Relaxed structures from a DFT study of the gas-phase protolysis SiF4 + CH3CH(CH3)OH → SiF3OCH(CH3)2 + HF

They can include metastable forms and fragments. Learned potentials proposed many of the starting structures.

A free molecule (3 C, 3 F, 7 H, 1 O and 1 Si atoms, singlet), relaxed in ωB97X-D3(BJ):
15
pbc="F F F"
C 0.968 -0.357 -1.397
H 1.291 -1.4 -1.531
H 0.925 0.125 -2.387
H 1.721 0.169 -0.789
C -0.397 -0.303 -0.727
H -1.132 -0.837 -1.352
C -0.888 1.117 -0.48
H -0.167 1.682 0.134
H -1.861 1.114 0.033
H -1.001 1.649 -1.437
O -0.355 -1.057 0.502
Si 0.101 -0.59 1.958
F -0.962 0.337 2.672
F 0.296 -1.868 2.857
F 1.462 0.219 1.944
